Calculated properties

Task: estimate the SevenNet-0 (machine-learned potential) result for Ti3Mo2Si2C7 [R3m] (-0.75% biaxial strain in the (0001) plane).
Answer: frequency of the lowest Γ-point optical mode (negative values denote imaginary frequencies) 26.69 cm-1

Task: estimate the vdW-DF3-opt2 result for Al4P3Sb [Amm2] (-1% uniaxial strain along [100]).
Answer: V/N 22.6 Å^3/atom